DFT results

r²SCAN predicts that the (111) face of β-molybdenum monoboride in Cmcm has a work function of 4.74 eV.
GGA-PBE gives the (101) face of tetragonal TiIr a work function of 4.29 eV.